Computed values

BaMgSe2 (space group Pnma) was studied in r2SCAN+rVV10, where its average on-site force constant of Ba equals 72 N/m, its average on-site force constant of Mg equals 72 N/m and its average on-site force constant of Se equals 81 N/m.

Within r2SCAN+U, YBiNi2O6 (space group R3) (at 600 K) is found to have a median MFP of heat-carrying phonons of 30 nm, a median vg of heat-carrying phonons of 2.9 km/s and a median relaxation time of heat-carrying phonons of 9.1 ps.

BaPtF6 (space group #148) was studied in r2SCAN meta-GGA, where its optical dielectric constant equals 2.73, its ionic part of the relative permittivity equals 4.64, its index of refraction (n) equals 1.65, its birefringence equals 0.074, its normal-incidence reflectivity from ε∞ equals 0.061 and its electronic polarizability αe equals 9.94 Å³ per formula unit.

Within r2SCAN meta-GGA, NaNdO2 (space group #141) (at 300 K) is found to have a lattice thermal conductivity κL of 5.8 W/(m K), an isotopically pure κph of 5.8 W/(m K), a lattice thermal conductivity including grain-boundary scattering (100 nm grains) of 3.6 W/(m K), a lattice contribution to the thermal diffusivity of 2.5 mm²/s, a constant-volume volumetric heat capacity ρc_v of 2.32 MJ/(m³ K) and a heat-capacity-weighted anharmonic phonon linewidth as a percentage of frequency of 3.0.